Calculations on a Sc2GeSe(001) slab (P4/nmm) with DFT (r2SCAN) yield a work function Φ of 3.42 eV.

Calculations on a HfTaOs2(331) slab (Fm-3m) with r2SCAN+rVV10 yield a work function Φ of 4.09 eV.

Calculations on a TiCr2(100) slab (Fd-3m) (no spin) with DFT (r2SCAN) yield a work function Φ of 4.00 eV.

Calculations on a Bi6RuO12(01-1) slab (P-1) with DFT (r2SCAN) yield a work function Φ of 4.50 eV.